Simulation summary

crystal & system & theory & minimum Sb–F Wiberg bond order & highest Wiberg bond index (WBI) between Sb and F & Sb–hydroxido Wiberg BO & minimum Sb–water Wiberg bond order & Sb–H₂O Wiberg bond order (highest value) \\
\hline
[SbF$_2$(OH)(H$_2$O)$_2$] dissolved in water & singlet complex with a distorted square-pyramidal structure & ωB97M-V/SMD//B3LYP-D4 with no outer waters & 0.50 & 0.51 & 0.72 & 0.13 & 0.15 \\